crystal	space group	method	remark	m_e* [m₀]
MgCaS2	P4/mmm, no. 123	DFT-PBEsol	-	0.33
WTiO5	I4mm, no. 107	r2SCAN+rVV10	doubtful	0.41